DFT results

Task: estimate the DD-PBE0 on HSE06 geometries result for the V_Zr–W_Hf center in ordered Hf₀.₅Zr₀.₅O₂ (Pc) (polar orthorhombic phase, Hf and Zr in alternate (001) planes, charge -3, spin 1/2, about C1 symmetry, nucleus: Zr with 7 O at 2.04 to 2.25 Å, 3.47 Å from the atom with the most spin) (remark: hardly checked against measurements for such a metal; the isotropic part lacks core polarization).
Answer: axial ⁹¹Zr hyperfine coupling b (A∥ = a + 2b) -0.69 MHz

Q: What does HSE06 give for Zn on Si's site near the interface of pseudomorphic Si0.75Ge0.25 on Si(001) (2.0 Å into the Si from interface 1, at a site bonded to 4 Si, Fermi level at the VBM of Si0.75Ge0.25, against hcp Zn and Si) (remark: one site in one model; a charge may be bound only by the small cell; a hybrid's energy for a metal is a doubtful reference; not checked against measurements)?
A: The formation energy (charge +1) is 2.55 eV.

Q: What does LDA give for a parallel bilayer of H-WTe2 on HfS2 in AbC BcB stacking (sites lettered from the bottom, anions in capitals, strained to a common lattice) (remark: not checked against measurements; rough, as the gap is nearly or fully closed)?
A: The energy relative to AbC AbA stacking is 16.97 meV per unit cell, the interlayer spacing between the facing atomic planes is 3.119 Å, the electrostatic potential step (vacuum above minus below) is 484.3 mV, the interlayer shear mode of rigid layers is 13.1 cm-1 and the interlayer breathing mode of rigid layers is 29.1 cm-1.

Task: estimate the rev-vdW-DF2 result for the NiSi(010) surface step CH₃CH(CH₂)NCHCH(ad) → CH₃CH(CH)NCHCH(ad) + H(ad) (Ni/Si-terminated, cell edges b < a < c) (remark: this method missed its lab check).
Answer: activation barrier from the adsorbed reactant 1.26 eV

Q: What does r²SCAN+rVV10 give for the reaction Si-N + HCl → Si-Cl + H-N of one molecule with one Si-N bond in Si₄O₅N₂ in non-crystalline form (at one 1.73 Å bond picked as typical, with the attacked Si bonded to 2 O and 2 N, and the leaving N to 3 Si at angles of 107° and 129° to the bond) (remark: barely checked against measurements; a learned potential made the glass; probably about 0.2 eV too low, to judge by coupled cluster on molecules; the attacked bond doesn't fully break)?
A: The transition-state energy (relative to the free gas and the empty glass) is 1.35 eV and the activation barrier (from the molecule's lowest state beside the bond) is 1.83 eV.

Q: What does r2SCAN give for an O atom (bonded to 2 In and 3 Zn; 2.90 Å from the defect) at an O vacancy (charge 0; the missing O was bonded to 1 In and 3 Zn; nearest metals Zn at 1.5 Å, Zn at 1.7 Å, Zn at 1.8 Å, In at 2.8 Å and In at 2.9 Å) in a-InZnO (In:Zn = 1:2) (remark: such values missed their lab check; a learned potential made the glass)?
A: The quadrupole coupling C_Q of ¹⁷O is 1.72 MHz and the field-gradient asymmetry η is 0.65.

Q: What does ωB97M-V/C-PCM//B3LYP-D4 with no outer waters and a literature proton hydration energy give for the aqueous equilibrium [As(HPO4)(OH)4]⁻ ⇌ [AsO2(HPO4)(OH)]²⁻ + H2O + H⁺ (ligand, in any protonation state: phosphate) (remark: the same calculation in ωB97M-V/SMD missed its lab check)?
A: The pKa at 25 °C is 3.0.

Task: estimate the r²SCAN+rVV10 result for sodium and indium co-doped zinc blende ZnO, 25 at.% Na and 25 at.% In on the cation sublattice (stress-free, one quasi-random Zn24Na12In12O48 cell).
Answer: effective coordination number of O 3.6 and mean bond length of O 2.030 Å